Within LDA on r2SCAN+rVV10 geometries, an interstitial O at the 180° domain wall on (010) in polar orthorhombic (Pca21) Hf0.5Zr0.5O2 (Pbca-type DW (tetragonal-mode reversal, no polar-layer shift), alternating (001) cation planes, charge state -2, defect site (0, 0, 0.5) of the nonpolar parent, 53 Å² of DW per defect) (remark: not checked against measurements; the defect partly reverses its neighbours; the defect changes its form as the wall passes; a layer can be half reversed, so the wall's places are only nominal; the extra O can hold its layer partly reversed; uncorrected for its images' field, which can attract the wall) is found to have a trapping energy of the defect at the domain wall, positive if attractive of 0.019 eV.

Within r2SCAN ΔSCF on r2SCAN+rVV10 geometries, an O atom (in C5MoO5; bonded to C; 3.6 Å above the adsorbate-free surface's top heavy atom; one of 2 alike) of reacted Mo(CO)6 (split into C5MoO5 (on Mo and O) and CO (on Mo)) on Mo(110)-(2×1)-O (θ = 1/2, 3-fold hollow sites) (θ = 0.89 nm⁻²) (remark: not checked against measurements; other products may be lower) is found to have a core-level shift (CLS) of O 1s, after addition of the surface's pre-adsorption work function, with respect to O bound to C in the free hexacarbonylmolybdenum(0) molecule of -1.97 eV, an initial-state part of the O 1s shift (relative to O bonded to C in gaseous hexacarbonylmolybdenum, after adding the adsorbate-free surface's work function) of 0.40 eV and a final-state (screening) part of the O 1s shift (relative to O bonded to C in gaseous hexacarbonylmolybdenum, after adding the adsorbate-free surface's work function) of -2.37 eV.

An interstitial hydrogen atom (Hᵢ) in gallium mononitride (GaN) (charge 0, spin 1/2, about C3v symmetry, nucleus: Ga with 4 N at 1.94 to 1.96 Å, 3.8 Å from the atom with the most spin, mean of 3 alike) was studied in DD-PBE0 on HSE06 geometries (remark: this charge is never the stable one), where its ⁶⁹Ga quadrupole coupling constant equals 2.75 MHz and its integrated spin magnetization in the atom's Voronoi volume equals 0.002 electrons.

Within optB88-vdW on rev-vdW-DF2 geometries, an ordered monolayer of the thiol C11H24S (R-SH → RS* + ½ H2, R = undecyl) on pristine Pt(111) (3.75 × 10¹⁴ molecules/cm², 1 per cell) (remark: not checked against measurements) is found to have an energy of reaction per attached molecule starting from the unfunctionalised substrate and the gas (negative if downhill) of -2.74 eV.